tetragonal Mn1 Pd1 [P4/mmm, tetragonal] (on the lattice of NiMn) was studied in PBE, where its lowest optical phonon at the zone centre (negative if imaginary) equals 283.2 cm⁻¹.
CLYC (Cs2LiYCl6) (+2% uniaxial strain along [110]) was studied in r2SCAN, where its lowest optical phonon at the zone centre (negative if imaginary) equals 40.42 cm⁻¹, its mean electronic relative permittivity equals 2.791 and its long-wavelength refractive index (mean over directions) equals 1.671. In experiments on unstrained Cs2LiYCl6 (Fm-3m), the refractive index is 1.81 (at 305 nm).